DFT results

Formula & Space group & Functional & Result \\
\hline
AgAuCu$_{3}$In & P3m1, trigonal & PBEsol & volume 14.7 Å³/atom \\
CdCu$_{2}$S$_{3}$SeSn & P1, triclinic & B3PW91 & theoretical smallest direct gap 1.219 eV \\